First-principles data

When extra O atom at an interstitial site near the amorphous HfO₂/amorphous InGaZn₄O₇ interface (2.8 Å into the amorphous InGaZn4O7 from interface 1, bonded to 1 In + 1 O + 1 Zn at charge +1, bonded to 1 Ga + 3 Zn at charge -2) is calculated with hybrid DFT (HSE06) (remark: one site in one model), the net magnetic moment (spin only) in charge state 0 is 0.00 Bohr magnetons, the length of the shortest bond formed by the O atom, with O, in the 0 charge state is 1.44 Å and the partial charge of the oxygen atom from intrinsic atomic orbitals, charge state 0 is -0.59 e.
When a Si vacancy near the interface of SiO2 on 4H-SiC(11-20) (2.2 Å into the 4H-SiC from interface 2, at a site bonded to 4 C) is calculated with hybrid DFT (HSE06) (remark: one site in one model; the defect moves or rebonds away from this site), the net magnetic moment (spin only) in charge state +1 is 1 Bohr magnetons, the smallest C-C interatomic distance across the vacant site (charge state +1) is 1.56 Å and the largest Hirshfeld-projected spin on any one atom, an C atom, charge state +1 is 0.49 Bohr magnetons.
When Al_In + H near the interface of amorphous Al₂O₃ on amorphous In₃GaZn₂O₈ (0.1 Å from interface 1 on the amorphous Al₂O₃ side) is calculated with hybrid DFT (HSE06) (remark: one site in one model), the net magnetic moment (spin only) in charge state +1 is 0.00 Bohr magnetons.
When free-standing 2H-MoTe₂ monolayer with an adsorbed Hf atom is calculated with hybrid DFT (HSE06) (remark: the same atoms are lower as another defect; such sites, shapes and spins missed their lab check), the net magnetic moment from spin at q = +2 is 2 Bohr magnetons, the separation between the Hf atom and its closest neighbour, Te, for q = +2 is 2.75 Å, the height of hafnium above the surface atomic plane of the 2D layer (charge state +2) is 1.72 Å, the Bader (QTAIM) charge of the Hf atom, q = +2 is 1.26 e, the net magnetic moment from spin at q = +1 is 3 Bohr magnetons and the separation between the Hf atom and its closest neighbour, Te, for q = +1 is 2.83 Å.